formula; system; theory; remark; result
amorphous In-Ga-Zn oxide (In:Ga:Zn = 2:2:1); Ga atom (bonded to 5 O at 1.85 to 2.12 Å), defect-free, quenched sample 4; DFT (r2SCAN); "such values missed their lab check; a learned potential made the glass"; "gallium-71 quadrupolar coupling C_Q -13.8 MHz; electric field gradient asymmetry parameter 0.73"
low-density amorphous structure of InGaZnO4 at 4.75 grams per cubic centimetre; "Ga atom (bonded to 4 O; 3.89 Å from the defect) at an O vacancy holding two H (charge +2; as one H on metal and a hydroxyl; the missing O was bonded to 2 In and 1 Ga; nearest metals Ga at 1.7 Å, In at 2.0 Å, In at 2.4 Å, Ga at 3.3 Å and Zn at 3.8 Å)"; HSE06 on r2SCAN geometries; "such values missed their lab check; a learned potential made the glass"; gallium-71 quadrupolar coupling C_Q 25.6 MHz
amorphous In-Ga-Zn-O (In:Ga:Zn = 1:1:2); "Ga atom (bonded to 4 O; 2.30 Å from the defect) at an O vacancy holding two H (charge +2; as one H on metal and a hydroxyl; the missing O was bonded to 2 In and 2 Zn; nearest metals Zn at 1.8 Å, In at 2.1 Å, In at 2.4 Å, Zn at 3.0 Å and Ga at 3.4 Å)"; DFT (r2SCAN); "such values missed their lab check; a learned potential made the glass"; "gallium-71 quadrupolar coupling C_Q 10.4 MHz; electric field gradient asymmetry parameter 0.36"
amorphous In-Ga mixed oxide with a molar In-to-Ga ratio of 2:1; "Ga atom (bonded to 5 O; 2.38 Å from the defect) at interstitial H (charge +1; as a hydroxyl; nearest metals Ga at 2.4 Å, In at 2.7 Å, Ga at 2.8 Å, Ga at 3.0 Å and In at 3.2 Å)"; HSE06 on r2SCAN geometries; "such values missed their lab check; a learned potential made the glass"; gallium-71 quadrupolar coupling C_Q -23.1 MHz
amorphous In-Ga-Zn-O (In:Ga:Zn = 1:3:2); "Ga atom (bonded to 4 O; 3.05 Å from the defect) at interstitial H (charge -1; as a hydroxyl; nearest metals Ga at 2.4 Å, In at 2.7 Å, In at 2.8 Å, Ga at 3.1 Å and Zn at 3.4 Å)"; HSE06 on r2SCAN geometries; "such values missed their lab check; a learned potential made the glass; metals trap two of the electrons, and in HSE06 such forms are almost never as stable as charge +1"; gallium-71 quadrupolar coupling C_Q 11.2 MHz
amorphous In-Ga mixed oxide with a molar In-to-Ga ratio of 3:1; "Ga atom (neighbours O at 1.85, 1.85 and 1.89 Å; H at 1.65 Å; nearest metal In at 3.33 Å; 1.65 Å from the defect) at an O vacancy holding one H (charge -1; as H on metal; the missing O was bonded to 2 In and 1 Ga; nearest metals In at 2.0 Å, In at 2.0 Å, In at 3.4 Å, In at 3.4 Å and In at 3.5 Å)"; DFT (r2SCAN); "such values missed their lab check; a learned potential made the glass; metals trap two of the electrons, and in HSE06 such forms are almost never as stable as charge +1"; "gallium-71 quadrupolar coupling C_Q 22.8 MHz; electric field gradient asymmetry parameter 0.59"
amorphous In-Ga-Zn-O (In:Ga:Zn = 1:2:1); "Ga atom (bonded to 6 O; 3.81 Å from the defect) at an O vacancy holding one H (charge -1; as H on metal; the missing O was bonded to 3 Ga; nearest metals Ga at 1.4 Å, Zn at 2.0 Å, Ga at 2.3 Å, Zn at 3.0 Å and Ga at 3.2 Å)"; LAK on r2SCAN geometries; "such values missed their lab check; a learned potential made the glass; metals trap two of the electrons, and in HSE06 such forms are almost never as stable as charge +1"; gallium-71 quadrupolar coupling C_Q 18.5 MHz
amorphous Ga2O3; "Ga atom (bonded to 5 O; to 4 O without the defect; 3.83 Å from the defect) at an O vacancy holding one H (charge -1; as H on metal; the missing O was bonded to 4 Ga; nearest metals Ga at 1.9 Å, Ga at 2.1 Å, Ga at 2.2 Å, Ga at 2.3 Å and Ga at 3.2 Å)"; LAK on r2SCAN geometries; "such values missed their lab check; a learned potential made the glass; metals trap two of the electrons, and in HSE06 such forms are almost never as stable as charge +1"; gallium-71 quadrupolar coupling C_Q -10.4 MHz
amorphous In-Ga-Zn oxide (In:Ga:Zn = 2:1:1); "Ga atom (bonded to 4 O; 2.87 Å from the defect) at an O vacancy holding two H (charge +2; as one H on metal and a hydroxyl; the missing O was bonded to 3 In; nearest metals In at 1.9 Å, In at 2.1 Å, In at 2.3 Å, In at 3.1 Å and Ga at 3.3 Å)"; DFT (r2SCAN); "such values missed their lab check; a learned potential made the glass"; "gallium-71 quadrupolar coupling C_Q 10.5 MHz; electric field gradient asymmetry parameter 0.71"
amorphous Ga-Zn oxide (Ga:Zn = 1:1); Ga atom (bonded to 5 O at 1.89 to 2.01 Å), defect-free, quenched sample 2; r2SCAN with semicore states; "such values missed their lab check; a learned potential made the glass"; gallium-71 quadrupolar coupling C_Q 25.1 MHz
amorphous Ga-Zn mixed oxide with a molar Ga-to-Zn ratio of 5:1; "Ga atom (bonded to 4 O; 3.63 Å from the defect) at interstitial H (charge +1; as a hydroxyl; nearest metals Ga at 2.5 Å, Zn at 2.6 Å, Ga at 2.8 Å, Ga at 3.4 Å and Zn at 3.5 Å)"; LAK on r2SCAN geometries; "such values missed their lab check; a learned potential made the glass; includes a lasting rearrangement of the glass"; gallium-71 quadrupolar coupling C_Q 28.4 MHz
amorphous In-Ga-Zn-O (In:Ga:Zn = 3:1:1); "Ga atom (bonded to 5 O; 3.81 Å from the defect) at an O vacancy holding one H (charge -1; as H on metal; the missing O was bonded to 2 In and 2 Zn; nearest metals Ga at 1.6 Å, In at 1.6 Å, Zn at 2.1 Å, Ga at 3.2 Å and Zn at 3.4 Å)"; HSE06 on r2SCAN geometries; "such values missed their lab check; a learned potential made the glass; it may ionize in a larger cell; metals trap two of the electrons, and in HSE06 such forms are almost never as stable as charge +1"; gallium-71 quadrupolar coupling C_Q 13.5 MHz
amorphous In-Ga-Zn-O (In:Ga:Zn = 4:1:1); "Ga atom (bonded to 5 O; 3.08 Å from the defect) at interstitial H (charge +1; as a hydroxyl; nearest metals Ga at 2.4 Å, In at 2.7 Å, In at 2.7 Å, Ga at 2.9 Å and Ga at 3.1 Å)"; DFT (r2SCAN); "such values missed their lab check; a learned potential made the glass"; "gallium-71 quadrupolar coupling C_Q 6.3 MHz; electric field gradient asymmetry parameter 0.49"
amorphous In-Ga-Zn oxide (In:Ga:Zn = 5:1:6); "Ga atom (bonded to 4 O; 3.63 Å from the defect) at interstitial H (charge -1; as H on metal; nearest metals Zn at 1.6 Å, Zn at 1.7 Å, In at 2.7 Å, In at 3.4 Å and Ga at 3.6 Å)"; HSE06 on r2SCAN geometries; "such values missed their lab check; a learned potential made the glass; usually not the lowest form at this charge; includes a lasting rearrangement of the glass; the sign means little, as η is near 1"; gallium-71 quadrupolar coupling C_Q -17.9 MHz
amorphous In-Ga-Zn-O (In:Ga:Zn = 3:2:1); "Ga atom (bonded to 4 O; 3.37 Å from the defect) at an O vacancy (charge +2; the missing O was bonded to 2 In and 1 Zn; nearest metals In at 2.3 Å, In at 2.6 Å, Zn at 2.8 Å, Ga at 2.9 Å and Ga at 3.4 Å)"; HSE06 on r2SCAN geometries; "such values missed their lab check; a learned potential made the glass; the sign means little, as η is near 1"; gallium-71 quadrupolar coupling C_Q 8.8 MHz
amorphous In-Ga mixed oxide with a molar In-to-Ga ratio of 1:5; "Ga atom (bonded to 4 O; 2.76 Å from the defect) at an O vacancy holding one H (charge +1; as H on metal; the missing O was bonded to 3 Ga; nearest metals Ga at 1.8 Å, Ga at 2.2 Å, Ga at 2.3 Å, Ga at 2.8 Å and Ga at 3.4 Å)"; DFT (r2SCAN); "such values missed their lab check; a learned potential made the glass"; "gallium-71 quadrupolar coupling C_Q 21.3 MHz; electric field gradient asymmetry parameter 0.50"